DFT results

When B incorporated on the O sublattice in periclase (MgO) (q = +3, off-site relaxation to a geometry resembling B_i + neighboring vacancy) is calculated with DFT-r2SCAN, the distance from B to Mg (the 5th to 7th nearest Mg among the neighbors of B and of its starting site) is 3.59 Å and the stretching force constant between B and Mg (the 5th to 7th nearest Mg among the neighbors of B and of its starting site) is 0.6 eV/Å².